LaPd4Zn7Ga (space group P1, no. 1), middle pair by DFT-r2SCAN => mean density of states in a window of roughly ±0.4 eV centred on EF 0.427 states/eV per atom, pair association energy (negative favors association) 0.008 eV
CsScCdBr6 (space group P312, no. 149), neutral Br vacancy defect (VBr), periodic cell with 27 atoms by DFT-PBEsol (remark: doubtful: the moment doesn't fit the electron count, so bands are partly filled on this k-mesh) => computed largest Eg near the Fermi energy 2.875 eV, computed energy of the lowest unoccupied state relative to the highest occupied state 0.000 eV